derived from HSE06, and from the Bethe-Salpeter equation (on r²SCAN's bands, from G0W0's gap), with any spin-orbit correction gives tetragonal ordered Hf0.75Ti0.25O2 (I-42m) a first bright exciton energy with spin-orbit correction of 4.92 eV.
derived from HSE06, and from the Bethe-Salpeter equation (on r²SCAN's bands, from G0W0's gap), with any spin-orbit correction gives orthorhombic MgZnSnO4 (Imma) a first bright exciton energy with spin-orbit correction of 4.45 eV.
derived from HSE06, and from the Bethe-Salpeter equation (on r²SCAN's bands, from G0W0's gap), with any spin-orbit correction gives A-type praseodymium(III) oxide (P-3m1) a first bright exciton energy with spin-orbit correction of 5.62 eV.
derived from HSE06, and from the Bethe-Salpeter equation (on r²SCAN's bands, from G0W0's gap), with any spin-orbit correction gives rock-salt strontium telluride (Fm-3m) a first bright exciton energy with spin-orbit correction of 3.65 eV.
derived from HSE06, and from the Bethe-Salpeter equation (on r²SCAN's bands, from G0W0's gap), with any spin-orbit correction gives cubic perovskite strontium titanate a first bright exciton energy with spin-orbit correction of 3.77 eV.